At the DFT-r2SCAN level, a neutral Ni monovacancy in B4 C3 Ni4 Y3 (space group I4/mmm, #139) (Ni-rich conditions) shows an unrelaxed E_form of 2.35 eV and a change in total magnetic moment of 0.0 μ_B.